First-principles data

- α-cristobalite SiO2(101) with 4.9 single silanols per nm², band of the O-H stretch of weakly hydrogen-bonded OH bonded to Hf and Si (one mode per cell) at the reacting site after the step O-HfCl3* + H2Se → O-HfCl2(SeH)* + HCl (earlier: HfCl4 binds at O-H and loses Cl as HCl), 1.6 nm² cell: PBEsol (remark: not checked against measurements; the product may have lower forms; rough, from few k-points) IR band intensity per simulation cell (sum over both field directions parallel to the surface) 750 km/mol